Computed values

When the gas-phase reaction Si(CH3)3(OCH3) + Si(O)(OSiH3)3 → Si(CH3)3(OCH2) + Si(OH)(OSiH3)3 (second reactant: a molecular model of a non-bridging oxygen, which is an Si-O radical; surface modeled: silica) is calculated with ωB97M-V//ωB97X-D3(BJ) (remark: not checked against measurements), the heat of reaction ΔH at 298 K is -109.7 kJ mol⁻¹, the free enthalpy of reaction Δ_rG at 100 °C and 1 bar is -110.7 kJ mol⁻¹, the free enthalpy of reaction Δ_rG at 200 °C and 1 bar is -111.8 kJ mol⁻¹, the free enthalpy of reaction Δ_rG at 300 °C and 1 bar is -113.3 kJ mol⁻¹ and the free enthalpy of reaction Δ_rG at 400 °C and 1 bar is -114.9 kJ mol⁻¹.

When the Σ83 (992)[1-10] symmetric tilt grain boundary in bcc Mo is calculated with DFT-r2SCAN (remark: this method missed its lab check), the E_GB is 1.888 J/m² and the interface excess volume per area is 0.19 Å.

When an O–O defect pair (O_C–O_C) in 4H-carborundum (P63mc) (4H polytype, charge -1, spin 1/2, on the hexagonal site of C and the hexagonal site of C, about C1 symmetry, nucleus: C with 4 Si at 1.86 to 1.94 Å, 4.68 Å from the atom with the most spin) is calculated with DD-PBE0 on HSE06 geometries, the isotropic ¹³C hyperfine coupling constant is 30.9 MHz, the ¹³C anisotropic hyperfine parameter b (A∥ = a + 2b) is 2.16 MHz and the N↑ − N↓ in the atom's Voronoi cell is 0.025 electrons.

When the gas-phase reaction Mg(tBu)2 → Mg(tBu) + tBu is calculated with CCSD(T)//PBE0-D3(BJ) (remark: not checked against measurements), the reaction enthalpy for bond cleavage at 298 K is 198.2 kJ mol⁻¹.

We ran DFT-r2SCAN on fluorine substituting for oxygen in amorphous InGaZnO4 with a low density of 5.53 g/cm³ (at an O site originally bonded to Zn at 1.82 Å, Ga at 1.90 Å, In at 2.21 Å, In at 2.49 Å) (remark: a learned potential made the glass; not checked against measurements; one site in one model) and found that its energy of reaction of ½F2 with the oxygen vacancy of charge 0 to give a filled site of charge +1 (Fermi level at the bottom of the conduction band, negative if energetically favourable) is -4.22 eV and its energy of reaction of ½F2 with the oxygen vacancy of charge +2 to give a filled site of charge +1 (Fermi level at the bottom of the conduction band, negative if energetically favourable) is -4.20 eV.

We ran rev-vdW-DF2 on I in place of one Rh atom 2.3 Å below the Al/Rh-terminated RhAl(110) surface (remark: metastable, as a structure with a displaced host atom lies over 1 eV lower) and found that its height h of I above the top atoms of the bare surface is -1.62 Å, its shift of I from its lattice site is 0.64 Å, its shortest d(I–Rh) is 2.62 Å, its shortest d(I–Al) is 2.78 Å, its net charge on iodine (Bader partitioning) is -0.56 e and its largest host-lattice atomic displacement u_max is 0.74 Å.

We ran detailed balance with unit sticking on optB88-vdW//rev-vdW-DF2 on Rh(acac)3 adsorbed on Si-terminated MnP-type RhSi(011) (axes b < a < c) (acac: acetylacetonate) (remark: the same calculation in rev-vdW-DF2 missed its lab check on binding energies) and found that its log₁₀ of the desorption rate coefficient in s⁻¹ at 200 °C is 1.7, its log₁₀ of the desorption rate coefficient in s⁻¹ at 300 °C is 5.1 and its log₁₀ of the desorption rate coefficient in s⁻¹ at 400 °C is 7.5.

When the gas-phase reaction Rh(MeCp)(chd) → Rh(MeCp) + chd (chd: 1,3-cyclohexadiene) is calculated with a collision-limit estimate on ωB97M-V//PBE0-D3(BJ) (remark: not checked against measurements; unsure, as CCSD(T) disagrees), the upper bound on log10(k∞/s⁻¹) at 200 °C is -13.5, the upper bound on log10(k∞/s⁻¹) at 300 °C is -7.5 and the upper bound on log10(k∞/s⁻¹) at 400 °C is -3.3.